Simulation summary

Ti4CrGa3 in I4/mmm
functional: DFT-r2SCAN
volume: 15.0 Å³ per atom

PtPdTe2Se2 in P21/c
functional: DFT-PBEsol
volume: 21.5 Å³ per atom